DFT results

We ran PBEsol on tetragonal O3PbTi (under an applied pressure of 2.5 GPa) and found that its ε(0) is 152. Experimentally, O3PbTi (perovskite, P4mm) at ambient pressure has a static permittivity of 200 (approximate value).

When GeRu4Si (P-6m2) is calculated with r2SCAN, the DOS within ~0.2 eV of E_F is 0.890 states/eV per atom, the spin polarization ratio near the Fermi energy is -47.72 % and the maximum atom-resolved spin moment is 1.031 μB.

When H2Na5P (P4/mmm) is calculated with PBE+D3, the average volume per atom is 22 Å3/atom.

We ran PBE on O5Sc2Zn2 (P63/mmc) and found that its ρ is 4.391 g/cm³, its avg. NN distance r_NN is 2.014 angstrom, its lattice constant a is 3.370 angstrom, its lattice parameter c is 23.13 angstrom and its average distance from the Sc site to its first coordination shell is 2.115 angstrom.